antimonselite (antimony triselenide), point defect Cd(Sb), on the 4c site with 6 Se neighbours at a mean 2.95 Å, with the pure elements as reservoirs by rev-vdW-DF2 with HSE06 band edges (remark: not checked against measurements) => defect formation energy at mid-gap -0.14 eV, most stable charge state with the Fermi level at midgap -1 e
α-cristobalite SiO2(101) with 4.9 single silanols per nm², Cl atom (bonded to Ta; Cl-Ta 2.25 Å) of intact adsorbed TaCl5, coverage 0.61 per nm² by PBEsol ΔSCF on r2SCAN+rVV10 geometries (remark: not checked against measurements) => ΔBE Cl 2p3/2 vs. gaseous TaCl5 reference averaged over 5 Cl atoms bonded to Ta -0.70 eV
elementary step CH3N(CH2)CH2CH2N(CH3)CH3* + * → CH3N(CH3)CH2CH2NCH3* + CH2* on Al-terminated NiAl(100) by rev-vdW-DF2 (remark: this method missed its lab check; the program warned about an electronic state) => transition-state energy relative to the adsorbed reactant 1.00 eV
a-InGaZnO (In:Ga:Zn = 4:2:3), O atom (bonded to 2 In and 1 Zn; 2.65 Å from the defect) at an O vacancy with one H 2.2 Å away (charge -1; as H on metal; the missing O was bonded to 1 In, 1 Ga and 2 Zn; the metals nearest to the vacant site are Zn at 1.4 Å, Ga at 1.5 Å, Zn at 2.0 Å, In at 2.4 Å and Zn at 3.4 Å) by LAK on r2SCAN geometries (remark: such values missed their lab check; a learned potential made the glass; it may ionize in a larger cell; metals trap two of the electrons, and in HSE06 such forms are almost never as stable as charge +1) => oxygen-17 quadrupolar coupling C_Q 5.52 MHz
bare θ-TaN(0001), ending in Ta, surface Ta atom (bonded to H and 3 N; level with the adsorbate-free surface's top heavy atom) beside reacted acetic acid (split into C2H3O (on Ta), O (on Ta) and H (on Ta)), coverage 1.12 per nm² by r2SCAN on r2SCAN+rVV10 geometries (remark: the surface is metastable, as it has a lower form; other products may be lower) => Bader effective charge of tantalum in the ground state 0.96 e, atoms-in-molecules (AIM) charge on Ta with the core vacancy present and its charge counted 0.27 e
tetragonal PTO in P4mm, #99, point defect P(O), on the 2c site with 2 Ti neighbours at a mean 1.97 Å by DD-RSH-CAM => d_min(P–Ti), q = -1 2.29 Å, off-center displacement of P (charge state -1) 0.25 Å
the gas-phase dissociative electron attachment e⁻ + RuCp2 → RuCp + Cp⁻ by CCSD(T)//ωB97X-D3(BJ) (remark: not checked against measurements) => minimum energy thermochemically required for the reaction at 0 K 4.46 eV
alpha-quartz GeO2 in P3121, Ti on Ge's site, charge +1, spin 1/2, about C1 symmetry, nucleus: Ge with 4 O at 1.71 to 1.85 Å, 1.85 Å from the atom with the most spin by DD-PBE0 on HSE06 geometries (remark: a lower, rearranged state exists; the isotropic part lacks core polarization) => isotropic hyperfine coupling A_iso of the ⁷³Ge nucleus 11.7 MHz, b(⁷³Ge) (hyperfine tensor with A∥ = a + 2b) 0.42 MHz
a 2-atom Sb cluster on hydroxylated monoclinic HfO2(-111), with 2.3 terminal OH and 2.3 bridging OH per nm², unreacted with the surface by rev-vdW-DF2 (remark: the same calculation in r2SCAN+rVV10 missed its lab check) => flat-lying to heaped or upright conversion energy 0.44 eV
(0001)-oriented β-Si3N4 with surface concentrations of 6.0 × 10¹⁴ NH2/cm² and 6.0 × 10¹⁴ NH/cm², C atom (in a molecule with no bond to the surface; bonded to H and 2 C; one of 5 alike) of intact adsorbed SiPh(OMe)3, coverage 0.67 per nm² by HSE06 ΔSCF on r2SCAN+rVV10 geometries (remark: its lab check passed, but had no case like this; less sure, as electrons probably drifted into a level that the hole pulls down) => C 1s core ionization energy (relative to the vacuum level of the surface with no adsorbate, calibrated using one experimental peak) 289.48 eV
clean (10-10)-oriented ruthenium surface, recoil ejection of Ru from the surface, kick along the outward normal to the Ru atom, which has 10 Ru-Ru bonds to the surface and lies 0.68 Å below the highest atom, 0.92 nm² cell at 0 K, one trajectory after a recoil of 8.884 eV by r2SCAN molecular dynamics => outward normal displacement of Ru at t = 109.38 fs 3.51 Å, outward normal displacement of Ru at t = 139.52 fs 4.04 Å, outward normal displacement of Ru at t = 175.38 fs 4.52 Å, outward normal displacement of Ru at t = 223.38 fs 5.03 Å
the reaction Co(Me-amd)2* → Co(Me-amd)* + Me-amd* on Co/Si-terminated CoSi(100) precovered with 6.4 Cl per nm², 1.56 nm² cell, Me-amd: N,N'-dimethylacetamidinate by optB88-vdW//rev-vdW-DF2 (remark: the same calculation in rev-vdW-DF2 missed its lab check on clean surfaces' barriers; the barrier may be far too high, as the path may not begin at the reactant's lowest pose; no saddle, and the path may rise further; DFT didn't follow the whole path) => proposed-path barrier height above the adsorbed initial state 0.58 eV, apparent barrier along the proposed path, referenced to the gas-phase reactant -2.31 eV
N dangling bond (two Si back-bonds) carrying added F in the interface region of Si3N4 on polar GaN, 2.7 Å into the amorphous Si3N4 from interface 1, the Ga face, (0001), of GaN against Si3N4 by HSE (remark: one site in one model; the site was built around H, so may be tight; a lower structure may be missing; not checked against measurements) => E_bind(F) referenced to F interstitial 4.7 Å deep in a-Si3N4, E_F = E_V of GaN, positive for binding 0.32 eV
polar orthorhombic (Pca21) HfO2 with Nd on 6.25% of the cation sites and compensating vacancies on 1.56% of the O sites, (111) film at -2% biaxial strain, one quasi-random Hf30Nd2O63 cell, uniform polarization reversal with the polar and spacer layers swapping roles by r2SCAN+rVV10 => mean displacement of the anion sublattice relative to the cation sublattice 0.559 Å, effective charge per anion over the polarisation reversal path -1.95 e
SiH2I2 adsorbed on Si-terminated Mo3Si(110) precovered with 8.9 Si per nm², 1.35 nm² cell by r2SCAN+rVV10//rev-vdW-DF2 (remark: the same calculation in rev-vdW-DF2 missed its lab check on clean surfaces; an adsorbed state may be short-lived; it may split as it lands; it binds differently on the clean surface) => shift in adsorption energy vs. the clean surface (positive if weaker) 1.32 eV
clean Cu2O(111), surface O atom (bonded to H and 3 Cu; donating an H bond to O, donating an H bond to S; 0.1 Å below the adsorbate-free surface's top heavy atom) beside reacted MeSO3H (split into CH3O3S (on Cu) and H (on O)), coverage 0.81 per nm² by r2SCAN ΔSCF on r2SCAN+rVV10 geometries (remark: its lab check passed, but had no case like this; another termination may be more stable; the surface is metastable, as it has a lower form; includes a rearrangement of the slab; other products may be lower) => O 1s core ionization energy (relative to the vacuum level of the surface with no adsorbate, calibrated using one experimental peak) 537.48 eV, O 1s chemical shift referenced to the substrate's own O 1s line 1.75 eV, O 1s XPS shift due to initial-state effects, measured from the substrate's own peak 0.78 eV, final-state component of the O 1s CLS (referenced to the substrate line) 0.97 eV